DFT results

Crystal & Case & Method & Remark & E$_B$(In 3d) − ⟨E$_B$(In 3d, defect-free film)⟩ [eV] \\
\hline
low-density a-InGaZnO$_4$ (ρ = 4.75 g/cm³) & In atom (neighbours O at 2.13, 2.15, 2.24 and 2.26 Å; H at 1.86 Å; nearest metal Zn at 3.11 Å; 1.86 Å from the defect) at interstitial H (charge -1; as H on metal; nearest metals In at 1.9 Å, Zn at 1.9 Å, In at 2.3 Å, Ga at 3.1 Å and In at 3.3 Å) & LAK ΔSCF on r2SCAN geometries & not checked against measurements; a learned potential made the glass; usually not the lowest form at this charge; includes a lasting rearrangement of the glass; without the cell's charged background, about 0.2 eV higher per unit of positive charge & 0.56 \\